rev-vdW-DF2 predicts that the reaction CH3N(CH)CH2* → CH3N(CH)CH* + H* on Al/Rh-terminated RhAl(110) (remark: this method missed its lab check) has an activation energy (Ea) relative to the adsorbed reactant state of 0.75 eV. HISS predicts that V_O near an interface of HfO₂/SiO₂/Si(001) (1.1 Å into the amorphous SiO2 from interface 1, the upper (001) face of Si against SiO2, total charge 0, reaction: Si-Si + HF → Si-F + H-Si) (remark: one path at one site in one model; may include a change elsewhere in the stack; not checked against measurements) has an initial-state energy relative to the isolated neutral site and gas-phase HF of -0.18 eV, a transition-state energy, ETS, with the bare neutral site and HF in the gas phase as the energy zero of 0.73 eV and a formation energy of the final state from the neutral site and gas-phase HF of -3.25 eV. PBE0-D3(BJ)/SMD//B3LYP-D4 with no outer waters gives the reaction [Hg(H₂O)₆]²⁺ + C₅H₇O₂⁻ ⇌ [Hg(C₅H₇O₂)(H₂O)]⁺ + 5 H₂O in aqueous solution (ligand, in any protonation state: acetylacetonate) (remark: the same calculation in ωB97M-V/SMD missed its lab check; the method's mean absolute error on like measurements is 8.8 log units) a lg K for complex formation at 25 °C of 23.4. r²SCAN+rVV10//rev-vdW-DF2 gives the reaction Mo(CH2CHCH2)Cp(CO)* → MoCp(CO)* + CH2CHCH2* on Mo(321) (remark: this method puts whole depositions too far uphill) a ΔEr (each adsorbed species calculated separately) of -0.68 eV.